Simulation summary

| Crystal | Space group | Case | Method | Remark | γ_surf [J m⁻²] |
|---|---|---|---|---|---|
| SrNiAl2 | Cmcm | (110) surface, 7.7 Å film | GGA-PBEsol | - | 1.1 |
| intermetallic CaPd4Bi2(100) | P4_2/mnm | 12.0 Å slab | TM | doubtful: it includes the strain energy of another functional's geometry | 1.0 |
| MoIr3Al2 | P4/mmm | (101) surface, 13.8 Å film | LDA | doubtful: it includes the strain energy of another functional's geometry | 3.0 |
| intermetallic CaPtGa2(001) | Cmcm | 6.9 Å slab | GGA-PBEsol | - | 1.2 |
| ZnIr2Sn2 | P-3m1 | (11-20) surface, 8.7 Å film | HSE06 | doubtful: it includes the strain energy of another functional's geometry | 1.2 |
| palladium selenide Pd2Se3 | R-3c | (0001) face, 5.5 Å slab | PET-OMat-S (machine-learned potential) | - | 0.5 |
| HfTi4C2N3(001) | C2/m | 14.5 Å slab | HSE06 | doubtful: it includes the strain energy of another functional's geometry | 2.5 |
| Y5Fe2 | C2/c | (001) surface, 10.3 Å film | GGA-PBEsol | - | 1.4 |
| hafnium tin antimonide Hf5SnSb2 | I4/mcm | (101) face, 7.5 Å slab | GGA-PBEsol | - | 1.5 |
| intermetallic MgCo5Ga4(110) | P4/mmm | 8.1 Å slab | HSE06 | doubtful: it includes the strain energy of another functional's geometry | 0.4 |
| tantalum manganese silicide Ta2Mn3Si | P6_3/mmc | (10-10) face, 4.2 Å slab | r²SCAN | doubtful | 2.9 |
| intermetallic CuAl5(101) | P4/mmm | 8.2 Å slab | SevenNet-0 (machine-learned potential) | - | 0.7 |